## Cu11In9 in P2/m, Zn_In center (site 1 of 5), 1-in-18 replacement
HSE06 results
density of electronic states g(E) within roughly 0.4 eV on either side of the Fermi level: 0.221 states/eV per atom

## CoAg in P3m1
MACE-MPA-0 (machine-learned potential) results
E_form: 0.27 eV atom⁻¹

## CaFeGaO4 in Cmcm, V_O^0 center (4-fold site), 28-atom supercell, referenced to the pure elements
PBEsol results
E_form: 4.29 eV

## Zn4Al3 in P63/m, neutral Al-on-Zn antisite (next to 3 Al and 9 Zn), 28-atom cell, Al-rich
HSE06 results
remark: doubtful: it includes the strain energy of another functional's geometry
E_form: 0.29 eV